Computed values

We ran DD-RSH-CAM on Te_{Hg} in HgCd3Te4 (No. 215) (remark: further charges may be stable) and found that its ε(+/2+) − E_v is 0.27 eV, its E_c − ε(+/2+) is 1.17 eV, its ε(0/+) − E_v is 0.49 eV, its E_c − ε(0/+) is 0.95 eV, its ε(2-/0) − E_v is 1.44 eV and its E_c − ε(2-/0) is 0.00 eV.

We ran r²SCAN on the In–Mo exchange defect in In6MoO12 (No. 148) (charge: 0) and found that its antisite pair formation energy (nearby sites) is 1.09 eV.

We ran r²SCAN+rVV10 on Cu(OH)F (No. 14) and found that its single-layer thickness (outermost atoms, center to center) is 3.60 angstrom, its layer-to-layer distance in the crystal is 4.62 angstrom and its closest atomic contact between neighboring layers is 1.57 angstrom.

We ran HSE06 on the (001) surface of Na4MgGe2Se6 (No. 5) (terminated by half a plane of Na over Se, from the bulk band edges) and found that its ionisation energy is 4.09 eV.